DFT results

Within PBEsol, an ordered alloy with Y on 1 of 16 W sites in W (tungsten) in #229 (uncharged W15Y ordered cell, symmetry Pm-3m) is found to have an average lattice parameter a referred to the host unit cell of 3.179 Å.

Within r2SCAN, an ordered alloy with Li on 1 of 16 Cu sites in Cu in Fm-3m (neutral Cu15Li cell of symmetry Im-3m) is found to have an average lattice parameter a referred to the host unit cell of 3.576 Å.